DFT results

monoclinic HfO₂ [P2₁/c], defect pair of Hf-site Nb and O-site C, charge 0, spin 1/2, on the O site with 4 Hf at a mean 2.20 Å, about C1 symmetry, nucleus: Nb with 6 O at 1.95 to 2.30 Å and 1 C at 2.00 Å, part of the defect, 2.0 Å from the atom with the most spin by r2SCAN on HSE06 geometries (remark: not checked against measurements; this charge is never the stable one) -> eQV_zz/h of the ⁹³Nb nucleus 97.1 MHz